amorphous SiO₂ with 4.1 OH/nm², band of the bend of OH bonded to Hf and Si (the higher in wavenumber of 2 such; one mode per cell) at the reacting site before the step (O)2HfCl2* + H2O → (O)2HfCl(OH)* + HCl (earlier: HfCl4 binds at O-H and loses Cl as HCl, then the grafted group loses Cl as HCl to another O-H), 1.5 nm² surface cell / r2SCAN+rVV10 (remark: not checked against measurements; one small patch, and a learned potential made the glass) / integrated IR absorption intensity per cell, polarised along the surface normal 54 km/mol